An In atom (neighbours O at 2.14, 2.15, 2.16, 2.18 and 2.34 Å; H at 1.96 Å; nearest metal In at 3.25 Å; 1.96 Å from the defect) at an O vacancy holding two H (charge +2; as one H on metal and a hydroxyl; the missing O was bonded to 4 In; nearest metals In at 2.1 Å, In at 2.1 Å, In at 2.4 Å, In at 2.6 Å and In at 3.5 Å) in amorphous In2O3 was studied in HSE06 on r²SCAN geometries (remark: such values missed their lab check, which had only other elements; a learned potential made the glass), where its QCC C_Q for In-115 equals 144 MHz and its EFG asymmetry parameter η equals 0.51. Within HSE06 on r²SCAN geometries, an In atom (bonded to 5 O; 2.24 Å from the defect) at an O vacancy (charge +2; the missing O was bonded to 1 In and 2 Zn; nearest metals In at 2.2 Å, Zn at 2.7 Å, Zn at 2.8 Å, Zn at 2.8 Å and Zn at 3.0 Å) in amorphous In-Ga-Zn oxide (In:Ga:Zn = 5:1:6) (remark: such values missed their lab check, which had only other elements; a learned potential made the glass; includes a lasting rearrangement of the glass; the sign means little, as η is near 1) is found to have a QCC C_Q for In-115 of 320 MHz. An In atom (bonded to 5 O and 1 H; to 6 O without the defect; 2.30 Å from the defect) at an O vacancy holding one H (charge +1; as H on metal; the missing O was bonded to 1 In, 2 Ga and 1 Zn; nearest metals Ga at 1.8 Å, In at 2.3 Å, Ga at 2.8 Å, Zn at 2.9 Å and Zn at 3.2 Å) in amorphous phase of In-Ga-Zn-O with 1:4:1 cation stoichiometry was studied in LAK on r²SCAN geometries (remark: such values missed their lab check, which had only other elements; a learned potential made the glass), where its QCC C_Q for In-115 equals -318 MHz. An In atom (bonded to 6 O at 2.08 to 2.39 Å) in amorphous phase of In-Ga-Zn-O with 4:1:1 cation stoichiometry (quenched, defect-free, sample ID 5) was studied in r²SCAN with semicore states (remark: such values missed their lab check, which had only other elements; a learned potential made the glass), where its QCC C_Q for In-115 equals 206 MHz.